crystal  symmetry  case  theory  remark  result
0.25 ML O(hcp)/Ru(0001)-(2×2)  -  C atom (bonded to 3 H and C) of intact adsorbed EtOH, surface coverage 0.99 nm⁻²  r2SCAN ΔSCF on r2SCAN+rVV10 geometries  not checked against measurements  initial-state part of the C 1s shift (relative to C bonded to 3 H and C in gaseous EtOH, after adding the adsorbate-free surface's work function) 1.34 eV
adsorbate-free Mo (110) facet  -  C atom (in C4H10Ga; bonded to 3 H and C; C-C 1.53 Å) of reacted GaEt3 (split into C4H10Ga (on Mo) and C2H5 (on Mo)), surface coverage 0.89 nm⁻²  r2SCAN ΔSCF on r2SCAN+rVV10 geometries  not checked against measurements; other products may be lower  initial-state part of the C 1s shift (relative to C bonded to 3 H and C in gaseous GaEt3, after adding the adsorbate-free surface's work function) 0.81 eV
bare TiN(100)  -  C atom (bonded to 3 H and C) of intact adsorbed Si(nPr)Cl3, coverage 0.86 per nm²  r2SCAN ΔSCF on r2SCAN+rVV10 geometries  not checked against measurements; at best metastable, as a reacted form is lower; a bond of the surface opens  initial-state part of the C 1s shift (relative to C bonded to 3 H and C in gaseous Si(nPr)Cl3, after adding the adsorbate-free surface's work function) -0.50 eV
(2×2) phase of fcc-site O on Ir(111) at 1/4 ML coverage  -  C atom (bonded to 2 H and 2 C; 4.1 Å above the adsorbate-free surface's top heavy atom) of intact adsorbed Ru(EtCp)2, surface coverage 0.98 nm⁻²  r2SCAN ΔSCF on r2SCAN+rVV10 geometries  not checked against measurements; partly dissociated, with a bond stretched by over 18%  initial-state part of the C 1s shift (relative to C bonded to 2 H and 2 C in gaseous Ru(EtCp)2, after adding the adsorbate-free surface's work function) 2.00 eV
Si(100)-(2×1) with two Cl atoms per dimer, one at each end  -  C atom (bonded to 2 N, and to Si of the surface) of intact adsorbed 1,3-dimethylimidazol-2-ylidene, surface coverage 0.85 nm⁻²  r2SCAN ΔSCF on r2SCAN+rVV10 geometries  not checked against measurements; a bond of the surface opens  initial-state part of the C 1s shift (relative to C bonded to 2 N in gaseous IMe) 4.07 eV
amorphous SiO$_2$ after drying, with 1.4 free OH/nm² and exposed, strained Si centers  -  C atom (bonded to O and 2 C; one of 2 alike) of intact adsorbed acetylacetone (enol), surface coverage 0.69 nm⁻²  r2SCAN ΔSCF on r2SCAN+rVV10 geometries  not checked against measurements; one small patch, and a learned potential made the glass; the surface is metastable, as it has a lower form; at best metastable, as a reacted form is lower  initial-state part of the C 1s shift (relative to C bonded to O and 2 C in gaseous Hacac, 1.25, 1.43 and 1.50 Å from its heavy neighbours) 2.06 eV
monoclinic ZrO2  P21/c  C on O's site next to a vacancy of O, charge 0, on the O site with 3 Zr at 2.05 to 2.16 Å and the O site with 4 Zr at 2.15 to 2.27 Å, atom: C with 4 Zr at 2.09 to 2.26 Å and 1 O at 2.71 Å, part of the defect  r2SCAN ΔSCF  such values missed their lab check  C 1s initial-state CLS vs. C_i (q = +4) -9.54 eV
clean (0001) surface of hexagonal La$_2$O$_3$  -  C atom (in C6H18HfN3; bonded to 3 H and N; one of 6 alike) of the adsorbed product of the step Hf(NMe2)4 → Hf(NMe2)3* + NMe2*, surface coverage 0.83 nm⁻²  r2SCAN ΔSCF on r2SCAN+rVV10 geometries  not checked against measurements; the product may have lower forms  initial-state C 1s CLS vs C bonded to 3 H and N in Hf(NMe2)4(g) -0.50 eV
hydroxylated wurtzite ZnO(0001), with 5.6 bridging OH per nm²  -  C atom (in C2F3O2; bonded to 3 F and C) of the adsorbed product of the step OH* + CF3COOH → O2CCF3* + H2O, coverage 0.92 per nm²  r2SCAN ΔSCF on r2SCAN+rVV10 geometries  not checked against measurements; the slab has an unscreened polarization field; the product may have lower forms  ΔBE_initial-state(C 1s) vs. C bonded to 3 F and C in CF$_3$COOH(g) -1.70 eV
surface-hydroxylated m-HfO$_2$($\bar{1}$11) (2.3 OH_t and 2.3 OH_br per nm²)  -  C atom (in C5H9O2; bonded to 2 O and C) of reacted tBuCOOH (split into C5H9O2 (on Hf) and H (on O)), surface coverage 0.76 nm⁻²  r2SCAN ΔSCF on r2SCAN+rVV10 geometries  not checked against measurements; other products may be lower  initial-state part of the C 1s shift (relative to C bonded to 2 O and C in gaseous tBuCOOH) 0.70 eV
adsorbate-free (111) surface of CoSi$_2$ with Si/Co/Si as its top three atomic layers  -  C atom (bonded to 3 H and C; one of 2 alike) of intact adsorbed iPrOH, surface coverage 0.91 nm⁻²  r2SCAN ΔSCF on r2SCAN+rVV10 geometries  not checked against measurements  initial-state part of the C 1s shift (relative to C bonded to 3 H and C in gaseous iPrOH, after adding the adsorbate-free surface's work function) 1.82 eV
bare (0001) surface of α-Al$_2$O$_3$  -  C atom (bonded to H, N and C; one of 2 alike) of intact adsorbed pyridine, surface coverage 0.73 nm⁻²  r2SCAN ΔSCF on r2SCAN+rVV10 geometries  not checked against measurements  initial-state part of the C 1s shift (relative to C bonded to H, N and C in gaseous pyridine) 1.63 eV